Formula & Space group & System & Theory & Remark & Result \\
\hline
rutile TiO2 & P42/mnm & Ga on Ti's site next to interstitial H, charge -1, spin 1/2, about C1 symmetry, nucleus: O with 3 Ti at 1.87 to 2.04 Å, 2.04 Å from the atom with the most spin & DD-PBE0 on HSE06 geometries & - & isotropic ¹⁷O hyperfine coupling a 5.04 MHz; axial ¹⁷O hyperfine coupling b (A∥ = a + 2b) -2.39 MHz; net spin on the atom (in its Voronoi cell) 0.013 electrons \\
amorphous multicomponent oxide with In, Ga and Zn cations in a mole ratio of 1:4:1 & - & Ga atom (bonded to 5 O at 1.88 to 1.99 Å), quenched structure 8, no defects & LAK on r²SCAN geometries & such values missed their lab check; a learned potential made the glass & quadrupole coupling C_Q of ⁷¹Ga 13.3 MHz \\
clean Co(0001) & - & W atom (in F4W; bonded to 4 F, and to Co of the surface) of the adsorbed product of the step WF5* → WF4* + F* (earlier: WF6 dissociates at its bond to F), coverage 1.19 × 10¹⁴ cm⁻² & r²SCAN+rVV10 & the product may have lower forms & shortest bond length W-F 1.85 Å; longest bond length W-F 1.91 Å; bond length W-Co (to the surface) 2.21 Å; height above the adsorbate-free surface's top heavy atom 2.2 Å \\
amorphous In-Zn oxide (In:Zn = 1:3) & - & O atom (bonded to 1 In and 3 Zn; 3.79 Å from the defect) at two interstitial H from a split H2 (charge 0; as one H on metal and a hydroxyl; the metals nearest to either H are Zn at 1.6 Å, Zn at 2.3 Å, Zn at 2.4 Å, Zn at 2.4 Å and Zn at 2.6 Å) & HSE06 on r²SCAN geometries & such values missed their lab check; a learned potential made the glass & quadrupole coupling C_Q of ¹⁷O 0.85 MHz \\
the reaction SiH2I2* → SiH2I* + I* on Si-terminated TaSi2(10-12) precovered with 6.5 I per nm² & - & 1.53 nm² cell & RPBE//rev-vdW-DF2 & not checked against measurements; the surface itself rearranges; an adsorbed state may be short-lived; it may split as it lands; the layer rearranges into a higher form than its reference, and a lower one may exist; the search may have missed a lower arrangement of the layer & reaction energy (each species adsorbed separately) 2.88 eV \\
W replacing Zn, plus added H, near the interface of an amorphous Al2O3 layer on amorphous InGaZn4O7 & - & 0.0 Å deep in a-Al2O3, measured from interface 1 & DFT (r2SCAN) & one site in one model; the glass itself may hold the carrier; the passivant doesn't stay bonded at the defect; its depth differs with its charge; the same calculation in HSE06 missed its lab check & transition level above valence band of amorphous InGaZn4O7 (+5/+4) 1.14 eV \\
wurtzite AlN & P63mc & Ge on Al's site next to Zn on Al's site, charge +1, spin 1/2, about C1 symmetry, nucleus: N with 3 Al at 1.84 to 1.89 Å and 1 Zn at 1.96 Å, 3.29 Å from the atom with the most spin & hybrid DFT (HSE06) & - & principal ¹⁴N hyperfine value (smallest in size) -1.13 MHz; principal ¹⁴N hyperfine value (middle in size) -1.18 MHz; principal ¹⁴N hyperfine value (largest in size) 8.68 MHz; core-polarization part of the isotropic ¹⁴N hyperfine coupling -3.18 MHz \\
amorphous HfO2 on amorphous In3GaZn2O8 & - & In atom (bonded to 5 O at 2.02 to 2.20 Å; 2.9 Å from the defect's centre; 1.1 Å into the amorphous In3GaZn2O8 from the interface) at interstitial O (charge 0; 1.0 Å into the amorphous HfO2 from the interface) in a stack & HSE06 ΔSCF & atoms' shifts narrowly missed their lab check; one small model of the interface & core-level In 3d binding-energy shift (relative to the same atom without the defect) -0.04 eV \\
sapphire (aluminum(III) oxide) & - & Mg-Cu pair (Mg_Al–Cu_i), charge +1, spin 1/2, about C1 symmetry, nucleus: Mg with 6 O at 1.91 to 2.08 Å and 1 Cu at 2.20 Å, part of the defect, 2.2 Å from the atom with the most spin & DD-PBE0 on HSE06 geometries & - & quadrupole coupling eQVzz/h of ²⁵Mg 0.13 MHz; net spin on the atom (in its Voronoi cell) -0.004 electrons \\
tetragonal (P42/nmc) Hf0.5Zr0.5O2 with La on 6.25% of the cation sites, Ce on 3.12% of the cation sites and compensating vacancies on 1.56% of the O sites & - & stress-free, one quasi-random Zr15Hf14La2CeO63 cell & HSE06 on r²SCAN+rVV10 geometries & not checked against measurements & highest filled level relative to the polar Pca21 phase's (aligned at the anions) -0.12 eV; lowest empty level relative to the polar Pca21 phase's (aligned at the anions) -0.28 eV \\
perovskite KTaO3 with 1 Na for K in 8 formula units & - & stress-free & r²SCAN+rVV10 & not checked against measurements & energy relative to 0.875 perovskite KTaO3 + 0.125 perovskite NaTaO3 22.2 meV per formula unit \\
near-interface Ge dangling bond with two Si and one Ge back-bonds at SiO2 on strain-relaxed Si0.5Ge0.5(001) & - & 0.9 Å into the Si0.5Ge0.5 from interface 1, total charge 0, reaction: Ge• + HCl → Ge-Cl + H & r²SCAN+rVV10 & one path at one site in one model; the released atom ends up bonded, not free; an end point may not be fully relaxed; the path dips below its end; the products have a lower arrangement; not checked against measurements & energy of the final state relative to the neutral dangling bond alone and HCl in the gas 0.19 eV \\
beta-gallium sesquioxide & - & Fe-Zn pair (Fe_Ga–Zn_Ga), charge +1, spin 3/2, on the Ga site with 4 O at a mean 1.84 Å and the Ga site with 6 O at a mean 2.00 Å, about C1 symmetry, nucleus: Fe with 6 O at 1.72 to 2.00 Å, part of the defect and with the most spin & r²SCAN on HSE06 geometries & transition-metal guests' couplings missed their lab check; the ground state is unsure; the orbital term is left out, and may be large & isotropic ⁵⁷Fe hyperfine coupling a -11.6 MHz; axial ⁵⁷Fe hyperfine coupling b (A∥ = a + 2b) 0.89 MHz \\
ligand-exchange pathway from BBr3 + SiH(CH3)3 to BHBr2 + SiBr(CH3)3 in the gas phase & - & - & PBE0-D3(BJ)//ωB97X-D3(BJ) & not checked against measurements & activation enthalpy at 298 K (from separated reactants, singlet path) 29.6 kJ/mol \\
HfZrO4 (hafnium zirconate) & Pc, monoclinic & Sc-on-Hf substitution, μ_tot(q = 0) = 1 μB, μ_tot(q = -1) = 0 μB & HISS & the same atoms are lower as another defect & mass-weighted displacement ΔQ between the charge states (0/-1) 2.90 amu^½ Å; largest displacement of an atom between the charge states (0/-1) 0.17 Å \\
solid Lu(C13H32N3Si2)(hmds)2 (C13H32N3Si2 has SMILES CC(C)N=C([N-]C(C)C)N([Si](C)(C)C)[Si](C)(C)C) & - & P21/c molecular solid, 4 f.u. in each primitive cell, hypothetical packing borrowed from the analogous cerium compound & r²SCAN-D4//rev-vdW-DF2 & the same calculation in rev-vdW-DF2 missed its lab check on differences between like compounds & static sublimation energy (no vibrations) 138.8 kJ/mol; sublimation enthalpy at 298 K (estimated as the static energy minus 2RT) 133.9 kJ/mol; D4 dispersion part of the static sublimation energy 112.3 kJ/mol \\